Computed values

PBEsol predicts that rhombohedral Ca₄CoSe₅ (R3̄m) has a total magnetic moment per atom of 0.1 Bohr magnetons per atom.
r2SCAN gives trigonal PbBiPO₆ (P312) an incompressibility of 113 GPa.
SevenNet-0 (machine-learned potential) predicts that YMn2Ga2 (P4/nmm) has a formation energy from the elements of -0.2 eV/atom.
rVV10 gives triclinic C₁₂H₁₂N₂Te₂ (P1̄) a hole conductivity effective mass (directional harmonic mean) of 1.053 m0.